O2(ads) → 2 O(ads) on Rh(111) covered with 6.0 CO nm⁻², periodic surface cell of 1.01 square nanometres
functional: RPBE//rev-vdW-DF2
remark: any barrier to entering the layer is left out
ETS − E(gas-phase reactant): -0.54 eV

gas-phase reaction TiCl4 + H2O2 → Ti(OOH)Cl3 + HCl
functional: PW6B95-D3(BJ)//ωB97X-D3(BJ)
remark: the same calculation in ωB97M-V missed its lab check on activation energies
ΔH‡(298 K) relative to separated reactants on the singlet surface: 25.6 kJ mol⁻¹

AlN:Ca,Si (8.33 and 8.33 cat%, respectively), layered hexagonal structure with the layers fixed flat, pinned to the wurtzite polymorph's (0001) surface mesh, biaxial in-plane strain of -1%, cation disorder from a single Al40Ca4Si4N48 SQS
functional: r²SCAN+rVV10
mean Al charge state from Bader partitioning, positive for electron loss: 2.52 e
mean Ca charge state from Bader partitioning, positive for electron loss: 1.33 e
mean Si charge state from Bader partitioning, positive for electron loss: 3.17 e
mean N charge state from Bader partitioning, positive for electron loss: -2.47 e

gas-phase reaction e + As(O)H2 → As(O)H⁺ + H + 2e with rearrangement of the fragment ion
functional: B2GP-PLYP-D3(BJ)//ωB97X-D3(BJ)
remark: not checked against measurements
thermodynamic threshold (T = 0 K): 9.59 eV